ordered Cd₀.₇₅Zn₀.₂₅Te (space group Cm) / PBEsol / formation energy -0.37 eV per atom
wurtzite CdS (space group P63mc), (10-10) surface, 7.2 Å film / PBE / electron affinity 4.22 eV; vs experimental value: CdS (P63mc): electron affinity = 4.5 eV